Calculated properties

| formula | symmetry | case | method | remark | result |
|---|---|---|---|---|---|
| PbSnSSe | P4/mmm | +2% uniaxial strain along [110] | LAK | - | atomic volume 29 Å^3/atom |
| MnCoPb | F-43m | on the lattice of MnCoSb | GGA-PBEsol | - | ⟨d_NN⟩ 2.538 Å; mean distance between the lead site and the 8 closest atoms 2.538 Å |
| monoclinic MgVAsO₆ | #8 | under 4.5 GPa | r2SCAN meta-GGA | - | atomic volume 10 Å^3/atom |
| ordered InSe₀.₅S₀.₅ | - | 2D sheet | r2SCAN meta-GGA | doubtful | conduction band minimum below the vacuum level 4.4 eV |
| rhombohedral CdNiFe₄O₈ | #160 | with the lattice vectors of MgNiFe₄O₈ | LDA+U | - | maximum spin magnetic moment on a single atom 4.185 μ_B |
| rhombohedral Ba₄HgCdSn₂ | #166 | - | r2SCAN meta-GGA | - | atomic volume 38 Å^3/atom |
| hexagonal ordered Si₀.₅Sn₀.₅ | #186 | - | DFT-LDA | - | G_VRH 43.39 GPa; modulus of elasticity (Hill average) 106.9 GPa; stiffness matrix element C11 131.2 GPa; stiffness matrix element C12 39.25 GPa; stiffness matrix element C13 26.36 GPa |
| Pt2NCl | P-4m2 | - | PET-OMat-S (machine-learned potential) | - | ΔH_f 0.3 eV atom⁻¹ |
| trigonal In₂Ga₃AuSb₆ | #156 | - | PBE+D3(BJ) | - | electronic density of states near the Fermi level (within about 0.4 eV) 0.272 states/eV per atom |
| Ti2VSnSe8 | P-3m1 | -2.4% biaxial strain in the (0001) plane | DFT-LDA | - | electronic density of states near the Fermi level (within about 0.4 eV) 0.447 states/eV per atom; spin polarisation near the Fermi level 13.13 %; maximum spin magnetic moment on a single atom 0.773 μ_B |
| cubic BaSe | #225 | with the lattice vectors of BaTe | GGA-PBE | - | ⟨d_NN⟩ 3.532 Å; mean distance between the selenium site and the 6 closest atoms 3.532 Å |
| monoclinic Li₂TaNbO₆ | #12 | ε_[100] = -2.4%, uniaxial | HSE06@PBE | - | computed energy band gap 5.7 eV |